[DFT (PBEsol)] tetragonal AuCsCl3 perovskite (remark: doubtful): avg. NN distance rNN = 2.592 Å, average first-shell bond length around the Cl site = 2.320 Å
[DFT (PBEsol)] Ta2VN3 (P-6m2), on the lattice of Ta2NbN3: avg. NN distance rNN = 2.203 Å, mean bond length between the V site and its 6 nearest neighbours = 2.161 Å
[DFT (PBEsol)] Heusler LuCu2In (Fm-3m), on the lattice of ZrCu2In: avg. NN distance rNN = 2.748 Å, mean bond length between the Lu site and its 8 nearest neighbours = 2.748 Å
[DFT (PBEsol)] VLaBN (P4/nmm), on the lattice of LaNiBN: avg. NN distance rNN = 1.834 Å, mean bond length between the V site and its 4 nearest neighbours = 2.233 Å
[DFT (PBEsol)] In2BAs3 (I-4m2): avg. NN distance rNN = 2.399 Å, a = 3.913 Å, lattice constant c = 17.73 Å, mean bond length between the In site and its 4 nearest neighbours = 2.578 Å
[DFT (PBEsol)] MoP (molybdenum phosphide) (P-6m2), +1.6% uniaxial strain along [0001], other dimensions held: avg. NN distance rNN = 2.455 Å, shortest P nearest-neighbour distance = 2.455 Å, d_max from P to its first coordination shell = 2.455 Å
[DFT (r2SCAN)] Mo2N (P42/mnm), on the lattice of Ti2N: avg. NN distance rNN = 1.998 Å, mean bond length between the Mo site and its 3 nearest neighbours = 2.082 Å
[DFT (PBEsol)] TiN (titanium nitride), on the lattice of HfN: avg. NN distance rNN = 2.245 Å, mean bond length between the Ti site and its 6 nearest neighbours = 2.245 Å
[DFT (PBEsol)] hexagonal silver oxide, on the lattice of Ag2F: avg. NN distance rNN = 2.354 Å, mean bond length between the O site and its 6 nearest neighbours = 2.354 Å
[DFT (PBEsol)] InAlN2 (R-3m), on the lattice of ScInN2: avg. NN distance rNN = 2.236 Å, mean bond length between the Al site and its 6 nearest neighbours = 2.190 Å
[DFT (r2SCAN)] Ga2ScYN4 (P4mm), on the lattice of YScIn2N4: avg. NN distance rNN = 2.116 Å, mean bond length between the Ga site and its 6 nearest neighbours = 2.317 Å
[DFT (PBEsol)] Cu2LiSi (Fm-3m), on the lattice of LiCu2Ge: avg. NN distance rNN = 2.517 Å, mean bond length between the Si site and its 8 nearest neighbours = 2.517 Å
[DFT (PBEsol)] Ca3NSb (Pm-3m), +3.6% uniaxial strain along [001], other dimensions held: avg. NN distance rNN = 2.617 Å, shortest N nearest-neighbour distance = 2.401 Å, d_max from N to its first coordination shell = 2.487 Å
[DFT (PBEsol)] Sc3AgN (Pm-3m), on the lattice of Sc3InN: avg. NN distance rNN = 2.391 Å, mean bond length between the Ag site and its 12 nearest neighbours = 3.122 Å
[DFT (r2SCAN)] Sn2CaSb2 (P-3m1), on the lattice of CaZn2Sb2: avg. NN distance rNN = 2.910 Å, mean bond length between the Sn site and its 4 nearest neighbours = 2.988 Å
[DFT (PBEsol)] SrF2 (strontium fluoride) (Fm-3m), on the lattice of BaF2: avg. NN distance rNN = 2.655 Å, mean bond length between the Sr site and its 8 nearest neighbours = 2.655 Å
[DFT (PBEsol)] AlTi2B (P63/mmc), on the lattice of Ti2AlC: avg. NN distance rNN = 2.302 Å, mean bond length between the B site and its 6 nearest neighbours = 2.132 Å
[DFT (PBEsol)] IrSi (iridium monosilicide) (Pnma), on the lattice of NiSi: avg. NN distance rNN = 2.289 Å, mean bond length between the Ir site and its 10 nearest neighbours = 2.469 Å
[DFT (PBEsol)] NiTe (nickel(II) telluride) (P63/mmc), on the lattice of PdTe: avg. NN distance rNN = 2.781 Å, mean bond length between the Ni site and its 8 nearest neighbours = 2.787 Å
[DFT (r2SCAN)] Cd2LiP2 (I4/mmm), on the lattice of LiCu2P2: avg. NN distance rNN = 2.317 Å, mean bond length between the Cd site and its 4 nearest neighbours = 2.377 Å
[DFT (PBEsol)] Ni2LiGe (Fm-3m), on the lattice of LiNi2Sn: avg. NN distance rNN = 2.561 Å, mean bond length between the Ge site and its 8 nearest neighbours = 2.561 Å
[DFT (PBEsol)] Ba2AlGaSi2H2 (Cm) (remark: doubtful): avg. NN distance rNN = 2.130 Å, mean nearest-neighbour distance of Ga = 1.744 Å
[DFT (PBEsol)] InLa (Pm-3m), on the lattice of YIn: avg. NN distance rNN = 3.209 Å, mean bond length between the La site and its 8 nearest neighbours = 3.209 Å
[DFT (PBEsol)] B2AsBi (P-4m2), on the lattice of B2AsSb: avg. NN distance rNN = 2.123 Å, mean bond length between the Bi site and its 4 nearest neighbours = 2.260 Å